{"compound": "monoclinic HfO2", "space_group": "#14", "system": "Ti substituting for Hf complexed with Ca substituting for Hf, charge -1, spin 1/2, about C1 symmetry, nucleus: O with 3 Hf at 2.05 to 2.13 Å, 2.73 Å from the atom with the most spin", "method": "r²SCAN on HSE06 geometries", "remark": "this charge is never the stable one; the sign means little, as η is near 1", "quadrupole coupling eQVzz/h of ¹⁷O [MHz]": 0.52}
{"compound": "hydroxylated α-Al2O3(0001) surface with 15.3 bridging OH groups per nm²", "system": "band of the Al-O stretch of OH bonded to two Al and Ru (one mode per cell) at the reacting site after the step Ru(chd)(CO)3 → Ru(chd)(CO)2* + CO (chd = 1,3-cyclohexadiene), A_cell = 1.4 nm²", "method": "r²SCAN+rVV10", "remark": "such values missed their lab check in r2SCAN+rVV10; the product may have lower forms; less sure, as it couples to atoms that were held", "harmonic wavenumber [cm-1]": 586}